Calculations on O interstitial at the asymmetric Σ27 (1 -4 1)/(-11 -4 5) grain boundary in fcc Ir (35.4° misorientation) (position 40 in the MLIP stability order of 123 sites (most stable = 1), coverage of 1.06 solute atoms per nm²) with r2SCAN + Landauer transport (remark: this method missed its lab check on pure metals' clean boundaries; the solute changed the boundary's structure) yield a specific resistance added to the clean boundary's of 0.034 fΩ m², a specific resistance of 0.656 fΩ m², a mean electron reflection probability (incident from the (1 -4 1) grain) of 57.6 %, a mean electron reflection probability (incident from the (-11 -4 5) grain) of 56.8 % and a Landauer conductance per area of 0.8715 ×10¹⁵ S/m².
Calculations on tin on the Al sublattice at the Σ3 (111)[1-10] symmetric tilt grain boundary in RuAl with the CsCl structure (solute coverage of 3.24 nm⁻²) with PBEsol + Landauer transport (remark: the same calculation in r2SCAN missed its lab check on pure metals' clean boundaries; may not be converged) yield a specific resistance added to the clean boundary's of -0.41 fΩ m², a specific resistance of 1.08 fΩ m², a mean electron reflection probability of 60.0 % and a Landauer conductance per area of 0.5539 ×10¹⁵ S/m².
With PBEsol+SOC + Landauer transport, we obtain for the N impurity in a Σ13 [001](510) symmetric tilt boundary of BCC W (solute in interstitial positions, 1.3 per nm² of boundary area) (remark: the same calculation in r2SCAN missed its lab check on pure metals' clean boundaries; may not be converged) a specific resistance added to the clean boundary's of 0.173 fΩ m², a specific resistance of 1.12 fΩ m², a mean electron reflection probability of 47.6 % and a Landauer conductance per area of 0.4260 ×10¹⁵ S/m².
With r2SCAN + Landauer transport, we obtain for θ-CuAl2 symmetric tilt grain boundary (112)[1-10] with substitutional Ta on Al sites (solute coverage of 1.21 nm⁻²) (remark: this method missed its lab check on pure metals' clean boundaries; may include another fault beside the boundary; a lower structure may exist; may not be converged) a specific resistance added to the clean boundary's of 0.301 fΩ m², a specific resistance of 0.889 fΩ m², a mean electron reflection probability of 46.9 % and a Landauer conductance per area of 0.5279 ×10¹⁵ S/m².
Calculations on Mg at the (11-23)[1-100] symmetric tilt grain boundary in hcp Ru (substituting for Ru, 3.63 solute atoms per nm²) with PBEsol + Landauer transport (remark: the same calculation in r2SCAN missed its lab check on pure metals' clean boundaries; may not be converged) yield a specific resistance added to the clean boundary's of 0.064 fΩ m², a specific resistance of 0.711 fΩ m², a mean electron reflection probability of 55.2 % and a Landauer conductance per area of 0.7760 ×10¹⁵ S/m².